Simulation summary

Calculations on the Ba2Pt3 (1 1 0) surface (space group Cmce, orthorhombic) (t_film = 7.3 Å) with AM05 (remark: doubtful: it includes the strain energy of another functional's geometry) yield a surface formation energy of 1.16 J m-2.
Calculations on the (110) surface of MnAuAg (space group I4mm) (9.4 Å film) with r²SCAN yield a surface formation energy of 1.07 J m-2.